Computed values

1. h-boron nitride: LDA mean electron mass 0.50 electron masses
2. KBiO₂ (space group #166), at 2.5 GPa: BLYP mean electron mass 0.36 electron masses
3. Pb4Ti2Sb2O13 (space group Imm2), -1.5% biaxial strain in the (100) plane: PBE mean electron mass 0.31 electron masses
4. TiO₂ (titania) (space group #225), same cell size and shape as HfO₂: PBEsol mean electron mass 0.86 electron masses [expt.: unstrained TiO2 (anatase, I41/amd): electron mass = 1 m_e (approximate)]